Calculated properties

Compound  Space group  Method  Remark  Formation energy per atom [eV atom⁻¹]
ScIn2AlN4  Cmmm  WC  doubtful: it includes the strain energy of another functional's geometry  -0.65
CdZn4Al2  C2/m  PET-OMAD-S (machine-learned potential)  -  0.08
Y2Cu2Zn  Immm  DFT-r2SCAN  -  -0.30
LuTaS4  C2/c  DFT-HSE06  -  -1.45